First-principles data

amorphous Ta$_{2}$O$_{5}$ with 4.7 OH per 100 Å² of surface, full inhibitor layer of acetic acid (bound by AcOH + OH* → C2H3O2* + H2O), 1.27 nm² cell, 3.9 molecules per nm²
functional: r2SCAN+rVV10
remark: one patch of a glass that a learned potential made; the slab has a lower form
highest occupied level of the slab (relative to vacuum): -5.87 eV
lowest unoccupied level of the slab (relative to vacuum): -2.81 eV

a-HfO$_{2}$, initial OH density 6.7 nm⁻², OH → F exchange 0.8 nm⁻², 1.20 nm² cell
functional: r2SCAN+rVV10
remark: one patch of a glass that a learned potential made
highest occupied level of the slab (relative to vacuum): -5.97 eV
lowest unoccupied level of the slab (relative to vacuum): -1.68 eV

initially clean Si(100)-p(2×2) with buckled dimers after adsorption of 5.1 HF molecules per nm², 1.18 nm² cell
functional: r2SCAN+rVV10
remark: a rebuilt layer, which a real surface needn't reach; this method missed its lab check on level shifts
highest occupied level of the slab (relative to vacuum): -5.79 eV
lowest unoccupied level of the slab (relative to vacuum): -4.39 eV

α-cristobalite SiO2(101) with 4.9 single silanols per nm², reaction O-H* + SiH3(NSi2H6) → O-SiH2(NSi2H6)* + H2 (first ligand exchange), 1.63 nm² cell
functional: r2SCAN+rVV10
highest occupied level of the slab (before the step, relative to vacuum): -8.31 eV
lowest unoccupied level of the slab (before the step, relative to vacuum): -1.59 eV
change in the cell's outward dipole (at the transition state, from the surface before the step): -0.10 e Å

AlN(10-10), with one NH2 on each top Al and one H on each top N, etch step *Al + *NH2 + HF(g) + H2O(g) → *Al-F + H2O(g) + NH3(g) (HF turning NH2 into NH3, with H2O as the proton's relay), 0.93 nm² cell
functional: r2SCAN+rVV10
highest occupied level of the slab (before the step, relative to vacuum): -5.28 eV
lowest unoccupied level of the slab (before the step, relative to vacuum): -1.13 eV
highest occupied level of the slab (after the step, with any gaseous product gone, relative to vacuum): -5.55 eV
lowest unoccupied level of the slab (after the step, with any gaseous product gone, relative to vacuum): -1.38 eV

(111) surface of germanium with every outermost atom terminated by a single hydrogen atom, etch step (*Ge)3GeH + HF(g) → (*Ge)2GeHF + *GeH (HF breaking the Ge-Ge back bond), 1.25 nm² cell
functional: r2SCAN+rVV10
remark: its k-points omit Γ, so the gap may be too wide
highest occupied level of the slab (before the step, relative to vacuum): -4.69 eV
lowest unoccupied level of the slab (before the step, relative to vacuum): -3.21 eV

a-Si$_{3}$N$_{4}$ with 4.3 NH$_{2}$/nm² and 4.3 NH/nm², etch step (*N)3Si(NH2) + HCl(g) → (*N)3SiCl + NH3(g) (HCl replacing NH2), at the Si that starts bonded to N at 1.73, N at 1.73, N at 1.79 and N at 1.79 Å, whose 1.73 Å bond breaks, 1.16 nm² cell
functional: r2SCAN+rVV10
remark: its edge-sharing tetrahedra may be unusually reactive; one patch of a glass that a learned potential made; one site of one small amorphous model; the surface is metastable, as it has a lower form
highest occupied level of the slab (after the step, with any gaseous product gone, relative to vacuum): -4.97 eV
lowest unoccupied level of the slab (after the step, with any gaseous product gone, relative to vacuum): -1.09 eV
change in the cell's outward dipole (after the step, with any gaseous product gone, from the surface before the step): -0.29 e Å

amorphous MoO$_{3}$ with an OH density of 4.1 nm⁻², as a model of native Mo oxide, inhibitor layer of trimethoxy(propyl)silane (bound by Si(nPr)(OMe)3 → SiC5H13O2* + CH3O*), 1.46 nm² cell, 0.7 molecules per nm²
functional: r2SCAN+rVV10
remark: one patch of a glass that a learned potential made; the reference surface relaxed to a lower form
highest occupied level of the slab (relative to vacuum): -7.11 eV
lowest unoccupied level of the slab (relative to vacuum): -5.36 eV